Simulation summary

[PBEsol] ZrAu2, thin film exposing the (100) face, about 7 Å thick, with Pd for the outermost Au: average nearest-neighbor distance ⟨d_NN⟩ = 2.723 angstrom, separation of the outermost nuclei along the surface normal = 4.951 angstrom, distance from a substituted site to the nearest host atom in the film = 2.685 angstrom